Calculated properties

[MACE-MPA-0 (machine-learned potential)] Zr₂Cu₂Ag₂InAl (P-4m2): c44 = 64.15 GPa, isotropic Poisson ratio (VRH) = 0.336, polycrystalline longitudinal sound velocity = 4.811 km/s, polycrystalline transverse sound velocity = 2.391 km/s, Debye temperature Θ_D from the average sound velocity = 307.8 K
[vdW-DF-cx] ScRhNiHg (F-43m): V/N = 15.7 Å3/atom
[PET-OMat-S (machine-learned potential)] VIr₂Zn (P4/mmm), (001) biaxial strain, ε = +2% (remark: without LO-TO splitting): ω_max(Γ) = 276 cm⁻¹
[DFT-PBEsol] La₂Pd₂O₅ (P4₂/m), under +1.5% shear between [001] and [110] (remark: without LO-TO splitting): ω_max(Γ) = 556 cm⁻¹
[hybrid DFT (HSE06)] delafossite CuInO₂, ε_[0001] = +0.5%, uniaxial: theoretical minimum vertical band gap = 2.588 eV
[DFT (LDA)] CaMnSi₂O₆ (R-3), ε_[11-20] = -3%, uniaxial: theoretical E_g = 0.96 eV
[PBE0] Na₂PbSnCl₆ (R3), ε_[0001] = -2%, uniaxial: theoretical minimum vertical band gap = 5.117 eV
[DFT-PBEsol] Pd₂Cu₂InSn (I4mm): D(E) averaged from about 0.2 eV below to about 0.2 eV above E_F = 0.386 states/eV per atom